Simulation summary

compound; system; functional; remark; result
cyclo[C(C(C)(CH))CHCHC(CH2)CHCH]/Ru(0001) adsorption system; -; r2SCAN+rVV10//rev-vdW-DF2; the same calculation in rev-vdW-DF2 missed its lab check; E_f (vs. CH4(g), H2(g)) 9.55 eV
CH3CHC(O)CHCHCHC on Ir(111); -; optB88-vdW//rev-vdW-DF2; the same calculation in rev-vdW-DF2 missed its lab check; formation energy w.r.t. CH4(g) + H2O(g) + H2(g) 6.04 eV
H* on Mo(110) with 7.1 pre-adsorbed NH* per nm²; 1.12 nm² cell; optB88-vdW//rev-vdW-DF2; "the same calculation in rev-vdW-DF2 missed its lab check on clean surfaces; the layer has a lower arrangement that the search missed; the search may have missed a lower arrangement of the layer"; "ΔE_form, H2(g) reference -0.50 eV; ΔΔE_ads vs. clean surface (positive = weaker binding) 0.17 eV"
O interstitial in amorphous InGaZnO4 (cooling rate 270 K/ps); at a site where it rests at charge 0 as a peroxide ion, with O bonded to Ga at 1.84 Å, Zn at 2.01 Å, and O bonded to In at 2.13 Å, Fermi level at the conduction band minimum, against ½O2; HSE06 (relaxed in HSE06); "a learned potential made the glass; not checked against measurements, and a related check on crystals missed; one site in one model"; "defect formation energy, q = 0 1.08 eV; defect formation energy, q = -2 -0.96 eV"